Task: estimate the LDA against the same structure result for In(OH)3 [R3c] (compare: structure).
Answer: E − E_ref (LDA, ref: lower-energy structure in the trial report) 77 meV atom⁻¹

Q: What does LDA against the same structure give for orthorhombic Rh₂As [#62] (compare: structure)?
A: The E − E_ref (LDA, ref: lower-energy structure in the trial report) is 68 meV atom⁻¹.

Task: estimate the LDA against the same structure result for 1T-MnO2 [P-3m1] (compare: structure).
Answer: E − E_ref (LDA, ref: lower-energy structure in the trial report) 144 meV atom⁻¹

Task: estimate the LDA against the same structure result for rock-salt InN [Fm-3m] (compare: structure).
Answer: E − E_ref (LDA, ref: lower-energy structure in the trial report) 165 meV atom⁻¹

Task: estimate the LDA against the same structure result for tetragonal Ni₂KP₂ [#139] (compare: structure).
Answer: E − E_ref (LDA, ref: lower-energy structure in the trial report) 38 meV atom⁻¹

Task: estimate the LDA against the same structure result for BaTiO3 [Cmc21] (compare: structure).
Answer: E − E_ref (LDA, ref: lower-energy structure in the trial report) 50 meV atom⁻¹

Task: estimate the LDA against the same structure result for NaCl-type tin monosulfide (compare: structure).
Answer: E − E_ref (LDA, ref: lower-energy structure in the trial report) 40 meV atom⁻¹

Task: estimate the LDA against the same structure result for rhombohedral Y₂Te₃ (yttrium(III) telluride) [#166] (compare: structure).
Answer: E − E_ref (LDA, ref: lower-energy structure in the trial report) 69 meV atom⁻¹

Q: What does LDA against the same structure give for orthorhombic Co₃O₄ (cobalt(II,III) oxide) [#65] (compare: structure)?
A: The E − E_ref (LDA, ref: lower-energy structure in the trial report) is 35 meV atom⁻¹.

Task: estimate the LDA against the same structure result for L12 ZrPt3 [Pm-3m] (compare: structure).
Answer: E − E_ref (LDA, ref: lower-energy structure in the trial report) 11 meV atom⁻¹

Q: What does LDA against the same structure give for pyrochlore yttrium dititanate [#227] (compare: structure)?
A: The E − E_ref (LDA, ref: lower-energy structure in the trial report) is 16 meV atom⁻¹.

Task: estimate the LDA against the same structure result for HP-Bi2O3 [P31c] (compare: structure).
Answer: E − E_ref (LDA, ref: lower-energy structure in the trial report) 27 meV atom⁻¹

Task: estimate the LDA against the same structure result for α-NaFeO2-type HfSrN₂ (compare: structure).
Answer: E − E_ref (LDA, ref: lower-energy structure in the trial report) -32 meV atom⁻¹